ordered Cd0.25Zn0.75S [#6] | PBEsol | shortest Zn nearest-neighbour distance: 2.294 angstrom | distance from zinc to the furthest atom in its first coordination sphere: 2.355 angstrom
ordered Mg0.25Cd0.5Zn0.25Te [#8] | PBE | shortest Zn nearest-neighbour distance: 2.682 angstrom | distance from zinc to the furthest atom in its first coordination sphere: 2.735 angstrom
MgCdZnO3 [#8] | PBEsol | shortest Zn nearest-neighbour distance: 1.962 angstrom | distance from zinc to the furthest atom in its first coordination sphere: 1.989 angstrom